Task: estimate the r²SCAN result for CsP₂Rh₂ in #139.
Answer: heat of formation -0.87 eV/atom

Task: estimate the r²SCAN result for half-Heusler PdSbSc.
Answer: G-modulus 51 GPa and modulus of elasticity in tension 131 GPa

Q: What does r²SCAN give for C₃₆NNb₆Zr₃₀ in #8 (spin-restricted)?
A: The V/N is 12.7 Å³/atom.

Task: estimate the r2SCAN+U result for pyrochlore Lu₂O₇V₂.
Answer: V/N 11.0 Å³/atom